Simulation summary

ordered AlP₀.₃₇₅As₀.₆₂₅ (Amm2); PET-OMat-S (machine-learned potential); average volume per atom: 22.5 Å3/atom
AlB₂As₃ (P6̄m2); PBE+D3(BJ); unit-cell parameter a: 3.386 angstrom; c lattice constant: 21.21 angstrom; theoretical density: 4.310 g/cm^3; mean NN distance: 2.095 angstrom; shortest B–neighbor distance in the first coordination shell: 1.955 angstrom; longest B–X distance (X = first-shell neighbor): 2.129 angstrom
tetragonal HfO₂; HSE06@PBE; calculated band gap: 6.40 eV [measured: HfO2 (phase not stated): band gap 5.6 eV]
Rb2Cd2Cl3I3 (P-4m2), on the lattice of Cs2Cd2Cl3I3; DFT-HSE06; calculated band gap: 1.32 eV
AlTlAs₂ (P4/mmm), P = 3 GPa; DFT-PBEsol (remark: without LO-TO splitting); top zone-centre optical mode: 228 cm⁻¹
TaNbO5 (P1), P1 order with 33% unlike pairs; rSCAN (remark: doubtful: it includes the strain energy of another functional's geometry); energy difference ΔE with respect to the Pm ordered configuration: 2.390 meV per atom
ordered Hf₀.₇₅Ti₀.₂₅O₂ (Amm2), cell parameters taken from Hf₃ZrO₈; DFT-PBEsol (remark: doubtful); orientationally averaged effective hole mass (harmonic average): 1.583 mₑ
MnCoPd3Ni3 (P-4m2), +1% biaxial strain in the (001) plane; PET-OMat-S (machine-learned potential); energy difference ΔE with respect to the unstrained lattice: 1.599 meV per atom; avg. in-plane stress (+ = tension): 1.923 GPa